{"formula": "cyclic CCCHCHCH adsorbed on the Mo(110) surface", "xc": "rev-vdW-DF2", "shortest adsorbate-to-substrate C–Mo bond distance [angstrom]": 2.21, "longest C–C bond in the adsorbed species [angstrom]": 1.48, "intramolecular C–H bond length of the adsorbed species [angstrom]": 1.09}